{"compound": "tetragonal RbHgP", "space_group": "P4/nmm, no. 129", "method": "LDA", "average volume per atom [Å³ per atom]": 26.0}
{"compound": "TiCoGe", "space_group": "P-62m", "system": "-3.6% uniaxial strain along [11-20], other dimensions held", "method": "r2SCAN+rVV10", "DOS within ~0.2 eV of E_F [states/eV per atom]": 0.593, "DOS spin polarization near E_F [%]": 20.39, "largest single-site spin moment (m_max) [Bohr magnetons]": 0.569, "ΔE vs. the undeformed cell [meV/atom]": 16.76, "longitudinal stress in uniaxial tension (+) or compression (−) [GPa]": -11.58}
{"compound": "orthorhombic IF3", "space_group": "Cmc21, no. 36", "system": "at 1 GPa", "method": "HSE06+D3(BJ)", "remark": "without LO-TO splitting", "ω_max(Γ) [cm⁻¹]": 640}
{"compound": "tetragonal B2CSe", "space_group": "I-42d, no. 122", "system": "with the lattice vectors of B2CS", "method": "LDA", "calculated bandgap [eV]": 0.53}
{"compound": "tetragonal In2BP3", "space_group": "I-4m2, no. 119", "system": "+1.5% strain applied along the [001] axis", "method": "SOGGA", "average volume per atom [Å³ per atom]": 19.9}
{"compound": "chalcopyrite ZnSiAs2", "system": "at 2 GPa", "method": "r²SCAN", "remark": "without LO-TO splitting", "ω_max(Γ) [cm⁻¹]": 407}
{"compound": "LaNaSeTe", "space_group": "R-3m", "method": "SevenNet-l3i5 (machine-learned potential)", "average volume per atom [Å³ per atom]": 32.6}
{"compound": "trigonal KIrS2", "space_group": "P-3m1, no. 164", "method": "mBEEF", "ΔH_f [eV atom⁻¹]": -0.73}
{"compound": "LiY2AuO2Te2", "space_group": "P-4m2", "method": "GGA-PBEsol", "lowest zone-centre optic mode frequency (negative when imaginary) [cm⁻¹]": 39.17}
{"compound": "tetragonal SrBeSi2As4", "space_group": "I-4, no. 82", "method": "PET-MAD-S 1.6 (machine-learned potential)", "remark": "without LO-TO splitting", "ω_max(Γ) [cm⁻¹]": 408}
{"compound": "cubic CrCu3Se4", "space_group": "P-43m, no. 215", "method": "MS-B86bl", "average volume per atom [Å³ per atom]": 22.1}
{"compound": "Ba6Bi3IBr2", "space_group": "C2/m", "method": "r²SCAN", "remark": "doubtful", "electron effective mass m* [m_0]": 0.41}